Simulation summary

HfO2 (Pca21)
functional: Miller's rule for second-harmonic generation (r2SCAN's χ⁽²⁾, scaled to HSE06's gap)
maximum phase-matched d_eff at 1064 nm: 2.25 pm/V